Calculated properties

Task: estimate the DFT-HSE06 result for N-on-O substitutional defect near the amorphous Al2O3/amorphous InGa3Zn2O8 heterointerface (d = 6.3 Å from interface 1 into a-InGa3Zn2O8, first shell 1 Ga / 2 In / 1 Zn) (remark: one site in one model; a metastable level; the glass itself may hold the carrier; this method missed its lab check; includes rebonding).
Answer: vertical level above valence band of amorphous InGa3Zn2O8 (charge 0 to -1) 3.47 eV, relaxation energy after the vertical transition (charge 0 to -1) 1.48 eV, vertical level above valence band of amorphous InGa3Zn2O8 (charge -1 to 0) 0.75 eV, relaxation energy after the vertical transition (charge -1 to 0) 1.24 eV and mass-weighted displacement ΔQ between the charge states (0/-1) 7.9 amu^½ Å